MoN(CO)$_{2}$ adsorbed on the Mo/N-terminated (001) surface of β-Mo$_{2}$N; optB88-vdW//rev-vdW-DF2 (remark: the same calculation in rev-vdW-DF2 missed its lab check; some starts fell apart, so it may be short-lived); ΔE$_{form}$, energy zero set by solid Mo and CH$_{4}$, H$_{2}$O, NH$_{3}$ and H$_{2}$ gases 2.31 eV